{"formula": "C2SiN4", "sg": "Cc", "xc": "PBE", "unit-cell edge length a [Å]": 5.936, "b [Å]": 8.738, "lattice parameter c [Å]": 4.882, "ρ [g cm⁻³]": 3.394, "mean distance to the closest neighbouring atom [Å]": 1.451, "β (conventional cell) [degrees]": 123.3}
{"formula": "Ru2ClBr5", "sg": "Amm2", "xc": "PBE+D3(BJ)", "unit-cell edge length a [Å]": 5.794, "b [Å]": 11.09, "lattice parameter c [Å]": 6.322, "ρ [g cm⁻³]": 5.209, "mean distance to the closest neighbouring atom [Å]": 2.449, "shortest Br–X distance (X in the first shell) [Å]": 2.486}
{"formula": "Nb1 O4 Zr1", "sg": "P4/mmm", "case": "+1.2% uniaxial strain along [110]", "xc": "PBEsol", "unit-cell edge length a [Å]": 3.569, "lattice parameter c [Å]": 4.958, "ρ [g cm⁻³]": 6.527, "mean distance to the closest neighbouring atom [Å]": 2.161, "shortest O–X distance (X in the first shell) [Å]": 2.156, "maximum distance from O to its first-shell neighbors [Å]": 2.542}
{"formula": "Cr4 Sc2 Si5", "sg": "Ibam", "xc": "PBE", "unit-cell edge length a [Å]": 7.561, "b [Å]": 16.12, "lattice parameter c [Å]": 4.895}
{"formula": "Fe4 S3 Te1", "sg": "P4mm", "case": "+2% biaxial strain in the (001) plane", "xc": "PBE+D3(BJ)", "remark": "doubtful", "unit-cell edge length a [Å]": 3.687, "lattice parameter c [Å]": 9.958, "ρ [g cm⁻³]": 5.485, "mean distance to the closest neighbouring atom [Å]": 2.199, "shortest Te–X distance (X in the first shell) [Å]": 2.473, "maximum distance from Te to its first-shell neighbors [Å]": 2.473}
{"formula": "C1 Ge5 Sn2", "sg": "P3m1", "xc": "PBEsol", "unit-cell edge length a [Å]": 3.968, "lattice parameter c [Å]": 13.34, "ρ [g cm⁻³]": 5.593, "mean distance to the closest neighbouring atom [Å]": 2.379}
{"formula": "Al2 Mg3 O6", "sg": "R3m", "case": "+0.8% biaxial strain in the (0001) plane", "xc": "PBEsol", "unit-cell edge length a [Å]": 3.174, "lattice parameter c [Å]": 40.19, "ρ [g cm⁻³]": 3.167, "mean distance to the closest neighbouring atom [Å]": 1.926, "shortest O–X distance (X in the first shell) [Å]": 1.832, "maximum distance from O to its first-shell neighbors [Å]": 2.046}
{"formula": "ScInSiGeO7", "sg": "P1", "xc": "PBE", "unit-cell edge length a [Å]": 4.872, "b [Å]": 5.505, "lattice parameter c [Å]": 5.509, "ρ [g cm⁻³]": 4.456, "mean distance to the closest neighbouring atom [Å]": 1.769}